Q: What does a collision-limit estimate on PBE0-D3(BJ) give for the gas-phase reaction [La(SiMe3)3]2 → 2 La(SiMe3)3 (remark: not checked against measurements)?
A: The maximum possible log10 k∞ at 200 °C, k∞ in s⁻¹ is -15.1, the maximum possible log10 k∞ at 300 °C, k∞ in s⁻¹ is -8.4 and the maximum possible log10 k∞ at 400 °C, k∞ in s⁻¹ is -3.8.

Task: estimate the a collision-limit estimate on ωB97M-V//PBE0-D3(BJ) result for the gas-phase reaction SnCl3(OiPr) → SnCl2(OiPr) + Cl (remark: not checked against measurements).
Answer: maximum possible log10 k∞ at 200 °C, k∞ in s⁻¹ -21.8, maximum possible log10 k∞ at 300 °C, k∞ in s⁻¹ -15.0 and maximum possible log10 k∞ at 400 °C, k∞ in s⁻¹ -10.2

Q: What does a collision-limit estimate on ωB97M-V//PBE0-D3(BJ) give for the gas-phase reaction CuF2 → CuF + F (remark: not checked against measurements)?
A: The maximum possible log10 k∞ at 200 °C, k∞ in s⁻¹ is -23.2, the maximum possible log10 k∞ at 300 °C, k∞ in s⁻¹ is -16.2 and the maximum possible log10 k∞ at 400 °C, k∞ in s⁻¹ is -11.4.

Q: What does a collision-limit estimate on PBE0-D3(BJ) give for the gas-phase reaction Ta(OH)4 → Ta(OH)3 + OH (remark: not checked against measurements)?
A: The maximum possible log10 k∞ at 200 °C, k∞ in s⁻¹ is -30.3, the maximum possible log10 k∞ at 300 °C, k∞ in s⁻¹ is -22.0 and the maximum possible log10 k∞ at 400 °C, k∞ in s⁻¹ is -16.2.

Task: estimate the a collision-limit estimate on CCSD(T)//PBE0-D3(BJ) result for the gas-phase reaction [InH2(OMe)]2 → 2 InH2(OMe) (remark: not checked against measurements).
Answer: maximum possible log10 k∞ at 200 °C, k∞ in s⁻¹ -4.2, maximum possible log10 k∞ at 300 °C, k∞ in s⁻¹ -0.1 and maximum possible log10 k∞ at 400 °C, k∞ in s⁻¹ 2.7

Q: What does a collision-limit estimate on ωB97M-V//PBE0-D3(BJ) give for the gas-phase reaction SI2 → SI + I (remark: not checked against measurements; spin-orbit coupling is treated only roughly)?
A: The maximum possible log10 k∞ at 200 °C, k∞ in s⁻¹ is -0.3, the maximum possible log10 k∞ at 300 °C, k∞ in s⁻¹ is 2.5 and the maximum possible log10 k∞ at 400 °C, k∞ in s⁻¹ is 4.5.

Task: estimate the a collision-limit estimate on CCSD(T)//PBE0-D3(BJ) result for the gas-phase reaction Ti(NMe2)3(acac) → Ti(NMe2)3 + acac (acac: acetylacetonato) (remark: not checked against measurements).
Answer: maximum possible log10 k∞ at 200 °C, k∞ in s⁻¹ -28.8, maximum possible log10 k∞ at 300 °C, k∞ in s⁻¹ -20.2 and maximum possible log10 k∞ at 400 °C, k∞ in s⁻¹ -14.1

Q: What does a collision-limit estimate on PBE0-D3(BJ) give for the gas-phase reaction TeMe(NHtBu) → TeMe + NHtBu (remark: not checked against measurements; spin-orbit coupling is treated only roughly)?
A: The maximum possible log10 k∞ at 200 °C, k∞ in s⁻¹ is -2.5, the maximum possible log10 k∞ at 300 °C, k∞ in s⁻¹ is 1.2 and the maximum possible log10 k∞ at 400 °C, k∞ in s⁻¹ is 3.9.

Task: estimate the a collision-limit estimate on ωB97M-V//PBE0-D3(BJ) result for the gas-phase reaction ReCp(CO)2(CNMe) → ReCp(CO)(CNMe) + CO (CNMe: methyl isocyanide) (remark: not checked against measurements; a ground state's spin is unsure).
Answer: maximum possible log10 k∞ at 200 °C, k∞ in s⁻¹ -13.3, maximum possible log10 k∞ at 300 °C, k∞ in s⁻¹ -7.9 and maximum possible log10 k∞ at 400 °C, k∞ in s⁻¹ -4.1

Q: What does a collision-limit estimate on r2SCAN-D4//PBE0-D3(BJ) give for the gas-phase reaction V(SiMe3)4 → V(SiMe3)3 + SiMe3 (remark: not checked against measurements)?
A: The maximum possible log10 k∞ at 200 °C, k∞ in s⁻¹ is 0.5, the maximum possible log10 k∞ at 300 °C, k∞ in s⁻¹ is 3.7 and the maximum possible log10 k∞ at 400 °C, k∞ in s⁻¹ is 6.0.

Task: estimate the a collision-limit estimate on PBE0-D3(BJ) result for the gas-phase reaction WCl2(NMe2)4 → WCl2(NMe2)3 + NMe2 (remark: not checked against measurements).
Answer: maximum possible log10 k∞ at 200 °C, k∞ in s⁻¹ 1.7, maximum possible log10 k∞ at 300 °C, k∞ in s⁻¹ 4.8 and maximum possible log10 k∞ at 400 °C, k∞ in s⁻¹ 7.1

Q: What does a collision-limit estimate on PBE0-D3(BJ) give for the gas-phase reaction YCp2(OiPr) → YCp2 + OiPr (remark: not checked against measurements)?
A: The maximum possible log10 k∞ at 200 °C, k∞ in s⁻¹ is -32.3, the maximum possible log10 k∞ at 300 °C, k∞ in s⁻¹ is -23.3 and the maximum possible log10 k∞ at 400 °C, k∞ in s⁻¹ is -16.9.

Task: estimate the a collision-limit estimate on ωB97M(2)//PBE0-D3(BJ) result for the gas-phase reaction MgCpF → MgCp + F (remark: not checked against measurements).
Answer: maximum possible log10 k∞ at 200 °C, k∞ in s⁻¹ -46.6, maximum possible log10 k∞ at 300 °C, k∞ in s⁻¹ -35.5 and maximum possible log10 k∞ at 400 °C, k∞ in s⁻¹ -27.7

Task: estimate the a collision-limit estimate on ωB97M(2)//PBE0-D3(BJ) result for the gas-phase reaction GaCl2(NHMe) → GaCl2 + NHMe (remark: not checked against measurements).
Answer: maximum possible log10 k∞ at 200 °C, k∞ in s⁻¹ -18.7, maximum possible log10 k∞ at 300 °C, k∞ in s⁻¹ -12.2 and maximum possible log10 k∞ at 400 °C, k∞ in s⁻¹ -7.6

Q: What does a collision-limit estimate on r2SCAN-D4//PBE0-D3(BJ) give for the gas-phase reaction YCp2(nPr) → YCp2 + nPr (remark: not checked against measurements)?
A: The maximum possible log10 k∞ at 200 °C, k∞ in s⁻¹ is -8.8, the maximum possible log10 k∞ at 300 °C, k∞ in s⁻¹ is -3.7 and the maximum possible log10 k∞ at 400 °C, k∞ in s⁻¹ is -0.1.

Task: estimate the a collision-limit estimate on CCSD(T)//PBE0-D3(BJ) result for the gas-phase reaction ZnMe2(NMe3) → ZnMe2 + NMe3 (remark: not checked against measurements).
Answer: maximum possible log10 k∞ at 200 °C, k∞ in s⁻¹ 11.9 and maximum possible log10 k∞ at 300 °C, k∞ in s⁻¹ 12.8